{"formula": "trigonal SrMg2PAs", "sg": "P3m1, no. 156", "case": "in the CaMg2PAs lattice", "xc": "GW (G₀W₀@HSE06)", "computed lowest direct band-gap energy E_dir [eV]": 3.338}